Sr3Ga2O6 in I4/mmm by SevenNet-0 (machine-learned potential) → frequency of the lowest Γ-point optical mode (negative values denote imaginary frequencies) 76.15 cm^-1
orthorhombic La2Ga3Ge in Pmm2 by SOGGA11 → electronic DOS in a window of about ±0.2 eV centered on the Fermi energy 0.380 states/eV per atom
MgCd2ZnO4 in R3m, +1.8% shear strain between [0001] and [11-20] by HSE06 hybrid DFT → frequency of the lowest Γ-point optical mode (negative values denote imaginary frequencies) 36.22 cm^-1
cubic NbMnFeSn in F-43m by DFT-LDA → formation energy -0.16 eV atom⁻¹
orthorhombic TiIrAuCu in Pmmm by DFT (PBEsol) → electronic DOS in a window of about ±0.2 eV centered on the Fermi energy 0.932 states/eV per atom, avg. Fermi velocity v_F 2.521 10⁵ m/s, G_Hill 66.85 GPa, E_VRH 181.8 GPa, Drude ħω_p (rms average over x, y and z) 3.873 eV, ρ_0λ averaged over transport directions 10.65 10⁻¹⁶ Ω m²
rhombohedral In4Se2S in R-3m, under 1.5 GPa by DFT-LDA → average volume per atom 23.2 A^3/atom
monoclinic MgFe2O3 in C2/m, under 3 GPa by optB88-vdW (remark: not the ground state) → net magnetization 0.00 μB/atom
rock-salt MgTe, under 1 GPa by r2SCAN meta-GGA → lattice parameter along the a axis 5.907 Å, mass per unit volume 4.896 g/cm^3, ⟨d_NN⟩ 2.953 Å, shortest Mg nearest-neighbour distance 2.953 Å, d_max from Mg to its first coordination shell 2.953 Å, ΔV/V_0 -1.873 % [expt.: MgTe (wurtzite, P63mc) at ambient pressure: density 3.86 g/cm³ (calculated (X-ray) density)]